{"formula": "elementary step RuCl4* + AlH2* → AlH2Cl* + RuCl3* on Al-terminated RuAl(100)", "xc": "RPBE//rev-vdW-DF2", "ΔE‡ from the separately adsorbed reactants [eV]": 0.88}
{"formula": "reaction tmm* + O* → CH2C(CH)CH2* + OH* on Ru(10-15)", "case": "tmm: trimethylenemethane", "xc": "RPBE//rev-vdW-DF2", "ΔE‡ from the separately adsorbed reactants [eV]": 1.96}
{"formula": "*Al(N(CH3)2)3 + *ScCl3 → *Al(N(CH3)2)3Cl + *ScCl2 step over the Al–Sc-terminated Al3Sc (111) facet", "xc": "r2SCAN+rVV10//rev-vdW-DF2", "remark": "the same calculation in rev-vdW-DF2 missed its lab check", "ΔE‡ from the separately adsorbed reactants [eV]": 1.30}
{"formula": "the reaction Al(CH3)3* + WCl5* → Al(CH3)3Cl* + WCl4* on W(110)", "xc": "RPBE//rev-vdW-DF2", "remark": "only an estimate, as no saddle converged", "ΔE‡ from the separately adsorbed reactants [eV]": 0.28}